DFT results

Compound	Symmetry	System	Method	Remark	Result
Si₅C₃Ge₂	#8	Ge_Si× (site 5 of 5), 30-atom supercell, referenced to the pure elements	PET-OMAD-S (machine-learned potential)	-	E_form 0.55 eV
Si₆CN₇	#1	intermediate pair configuration	PBEsol0	-	computed largest energy gap near the Fermi level 2.679 eV; computed gap between the highest occupied and lowest unoccupied levels 2.429 eV; largest local spin magnetic moment μ_spin 0.388 μB
SnSiO4	P-421m	(100) surface, 6.8 Å film	PBE0@PBE	-	ionization potential 9.40 eV
NiPtGe₂	#11	-	DFT (PBE)	doubtful: it includes the strain energy of another functional's geometry	heat of formation -0.38 eV/atom
GeBiSbTe₄	#160	-	r²SCAN+rVV10	-	hole effective mass (harmonic mean over directions) 0.059 m0
GeSiO₄(110) surface	#20	t_film = 10.2 Å	DFT (PBE)	-	surface energy γ 0.99 J m-2
Ga₂In₂P₃As	#25	In_As×, 32-atom supercell, referenced to the pure elements	SCAN	doubtful: it includes the strain energy of another functional's geometry	E_form 2.22 eV
W₂NbTiS₄Se₄	#187	-	DFT-LDA	-	near-Fermi-level density of states (DOS, window half-width ≈ 0.4 eV) 0.436 states/eV per atom